Si, Ag interstitial, net charge +1 e / HSE06 hybrid DFT / Ag–Si interatomic distance (4 closest Si neighbours): 2.49 Å / Ag–Si bond-stretching force constant (4 nearest Si neighbours): 4.8 eV/Å² / d(Ag–Si) for the 5th–10th nearest Si atoms: 2.77 Å / bond-stretching force constant k between Ag and its 5th through 10th closest Si atoms: 1.9 eV/Å²